| formula | case | method | remark | result |
|---|---|---|---|---|
| amorphous Si3N4 with 4.3 NH2 and 4.3 NH per nm² | reaction N-H* + AlMe2(OiPr) → N-AlMe(OiPr)* + CH4 (AlMe2(OiPr) = isopropoxodimethylaluminium), 1.16 nm² cell | r²SCAN+rVV10 | one patch of a glass that a learned potential made; the slab has a lower form | H–C separation at the saddle point for the bond that forms 1.40 Å; Al–N separation at the saddle point for the bond that forms 1.84 Å; dTS(N–H) of the bond cleaved in the reaction 1.34 Å; dTS(Al–C) of the bond cleaved in the reaction 2.18 Å; TS imaginary frequency (lower bound) 1136 cm-1 |
| amorphous SiO2 with 4.1 OH per nm² | reaction O-H* + Ru(C6H6)(chd) → O-Ru(chd)(C6H6·H)* (Ru(C6H6)(chd) = (benzene)(1,3-cyclohexadiene)ruthenium), 1.45 nm² cell | r²SCAN+rVV10 | one patch of a glass that a learned potential made; the slab has a lower form | H–C separation at the saddle point for the bond that forms 1.39 Å; Ru–O separation at the saddle point for the bond that forms 2.26 Å; dTS(O–H) of the bond cleaved in the reaction 1.24 Å; TS imaginary frequency (lower bound) 1169 cm-1 |